Crystal  System  Method  Remark  Minimum Xe ion energy to give the threshold recoil (for any lasting damage) [eV]  Minimum electron energy to give the threshold recoil (for any lasting damage) [keV]
WS2 (tungsten sulfide)  primary knock-on sulfur atom, 2H, atom with 3 W neighbours, 150-atom supercell, 0 K, lattice constants from r2SCAN+rVV10, PKA direction ≈3° from [0001], 47° from the direction to a bonded neighbour, path passing 0.2 Å from the S atom 3.1 Å along it  r²SCAN molecular dynamics  not checked against measurements; may be off, as a trajectory didn't conserve energy well; from the kinematics of one head-on collision with a free atom  54.2  368
InGaAs2 (indium gallium arsenide)  primary knock-on indium atom, CuAu-ordered ZB, knock-on atom with 4 As neighbours, 144-atom box at 0 K, recoil direction [-0.48 -0.73 1], 14° off the nearest bond, undeflected path passing 0.6 Å from the As atom 2.5 Å ahead  r²SCAN molecular dynamics  not checked against measurements; from the kinematics of one head-on collision with a free atom  10.4  393
Si3N4  primary knock-on nitrogen atom, β-Si3N4-type, C3-axis site, 3 Si neighbours, 182-atom cell, 0 K, knock-on aimed about 3° off one bond, toward its partner, 3° from the nearest bonded-neighbour direction, 87° to the c axis, miss distance 0.1 Å to the Si atom 1.7 Å ahead  r²SCAN molecular dynamics  not checked against measurements; a lower window of damage may have been missed; from the kinematics of one head-on collision with a free atom  141  252